First-principles data

## α-cristobalite SiO2(101) slab with 4.9 single Si–OH groups per square nanometer of surface, reaction Ta-O-H* + ZnEt2 → Ta-O-ZnEt* + C2H6 (next cycle's ligand exchange; following O-H* + TaCl5 → O-TaCl4* + HCl and then O-TaCl4* + H2O → O-TaCl3(OH)* + HCl and then O-TaCl3(OH)* + H2O → O-TaCl2(OH)2* + HCl and then O-TaCl2(OH)2* + H2O → O-TaCl(OH)3* + HCl and then O-TaCl(OH)3* + H2O → O-Ta(OH)4* + HCl; the grafted Ta is bonded to one O and one OH of the surface), 1.63 nm² cell
RPBE//r²SCAN+rVV10 results
remark: r2SCAN+rVV10 missed its lab check on barriers
barrier height ΔE‡ referenced to the adsorbed reactant state: 0.37 eV
barrier height measured from the separated reactants: 0.91 eV
reverse activation barrier, highest minimum-to-saddle-point rise: 1.67 eV
largest energy rise from any state to any later state along the reaction coordinate, including product desorption: 0.91 eV

## bare Ge(100) showing the p(2×2) buckled-dimer structure, reaction TiCl4 → TiCl3* + Cl* (dissociative adsorption), 1.28 nm² cell
r²SCAN+rVV10 results
remark: this method missed its lab check on barriers; no saddle was found; the barrier from the intact adsorbed state is unknown
Ea (relative to the path's starting point): 0.00 eV